Calculated properties

Si7Ge9 (space group No. 156), uniaxial strain ∥ [0001]: +2.4%, transverse dimensions constant
functional: r²SCAN
lowest optical phonon at the zone centre (negative if imaginary): 39.73 cm⁻¹

InCu2Rh (space group No. 123), uniaxial strain ∥ [001]: +2.4%, transverse dimensions constant
functional: HSE
lowest optical phonon at the zone centre (negative if imaginary): 115.2 cm⁻¹

Ge3Si5 (space group No. 160)
functional: MACE-MPA-0 (machine-learned potential)
lowest optical phonon at the zone centre (negative if imaginary): 68.05 cm⁻¹

NbWC2 (space group No. 25), in the WMoC2 lattice
functional: r²SCAN
lowest optical phonon at the zone centre (negative if imaginary): 185.7 cm⁻¹

VMoTa2C4 (space group No. 25)
functional: GGA-PBEsol
lowest optical phonon at the zone centre (negative if imaginary): 115.5 cm⁻¹
electron-phonon coupling constant λ: 1.089
electrons' mean free path at 300 K: 1.593 nm

NbAsS (space group No. 71), under uniaxial strain of -1.5% in the [001] direction
functional: SevenNet-0 (machine-learned potential)
lowest optical phonon at the zone centre (negative if imaginary): 69.29 cm⁻¹

AlGa2AgLa (space group No. 119)
functional: DFT-LDA
lowest optical phonon at the zone centre (negative if imaginary): 67.86 cm⁻¹

Zr3TiO (space group Pm-3m)
functional: WC
lowest optical phonon at the zone centre (negative if imaginary): 159.2 cm⁻¹